First-principles data

We ran DFT (PBEsol) on In₂AsBi (space group I4̄2d) (remark: without LO-TO splitting) and found that its top optical phonon is 206 cm-1. When Sb₃Se₂ (space group R3̄m) (biaxially strained by -3.6% in the (0001) plane) is calculated with DFT (PBEsol), the volume is 26.1 Å³/atom. When chalcopyrite copper gallium disulfide is calculated with DFT (PBEsol), the energy of formation is -0.62 eV/atom. We ran hybrid DFT (HSE06) on HgPbS₂ (space group P4̄m2) (at p = 2 GPa) (remark: without LO-TO splitting) and found that its top optical phonon is 270 cm-1. We ran DFT (r2SCAN) on ordered Sc₀.₅In₀.₅N (space group P4/nmm) and found that its energy of formation is -1.06 eV/atom. When CsRbLi2TiSe4 (space group P2) is calculated with AK13, the hole mass (harmonic mean over directions) is 1.537 m_e. When Nb2TiSiC4 (space group P3m1) (+2.4% uniaxial strain along [11-20], other dimensions held) is calculated with DFT (r2SCAN), the mean distance to the nearest neighbour is 2.006 Å, the shortest distance from Nb to its first shell of neighbours is 2.070 Å and the longest distance from Nb to its first shell of neighbours is 2.104 Å. When LaIr₂B₂N (space group I4/mmm) is calculated with hybrid DFT (HSE06), the lowest optical phonon at the zone centre (negative if imaginary) is 103.4 cm⁻¹. We ran hybrid DFT (HSE06) on ScSnIO₆ (space group P312) (biaxially strained by +2.4% in the (0001) plane) and found that its calculated band gap is 2.12 eV. When ScCo₄Zn (space group F4̄3m) ([111] axis strained by +4.5%, remaining dimensions unchanged) is calculated with hybrid DFT (HSE06), the calculated band gap is 0.00 eV. When Ca₂GaSi (space group Amm2) is calculated with hybrid DFT (HSE06) (remark: doubtful: it includes the strain energy of another functional's geometry), the energy of formation is -0.53 eV/atom. We ran Tersoff (force field) on Si₃C (space group Pmn2₁) (biaxially strained by -1% in the (100) plane) and found that its energy relative to the unstrained cell is 3.024 meV/atom and its mean in-plane stress, positive in tension is -3.428 GPa. We ran DFT (LDA) on Rh₂NiSb (space group I4/mmm) and found that its calculated band gap is 0.00 eV. We ran DFT (r2SCAN) on CdMgAsO4F (space group C2/c) and found that its mean distance from the Cd site to its 7 nearest neighbours is 2.442 Å. We ran DFT (r2SCAN) on WAl₄ (space group I4/m) and found that its density of states within about 0.2 eV of the Fermi level is 0.469 states/eV per atom, its Drude plasma energy (mean over directions) is 3.451 eV, its Drude plasma energy (in the basal plane) is 3.385 eV, its Drude plasma energy (along c) is 3.580 eV, its resistivity times mean free path, ρλ (mean over directions) is 17.08 10⁻¹⁶ Ω m² and its resistivity times mean free path, ρλ (in the basal plane) is 17.18 10⁻¹⁶ Ω m². We ran HSE12 on CuAu-I-type platinum manganese and found that its net moment is 0.00 μB/atom.